DFT results

Task: estimate the r2SCAN on r2SCAN+rVV10 geometries result for a freestanding HfO₂ membrane with (010) faces and 6 cation layers, derived from the polar oIII polymorph (Pca2_1) (polar axis c, 2×1 cell, bare, doped with 2 N for O and 1 O vacancy per 53 Å² cell, dopants in the middle layers) (remark: not checked against measurements; the doped film is only metastable; includes a rearrangement of a face; its sign can depend on which middle layer the dopants took).
Answer: change on doping in the vacuum-level step (face with the higher vacuum level before doping minus face with the lower vacuum level before doping) -0.02 eV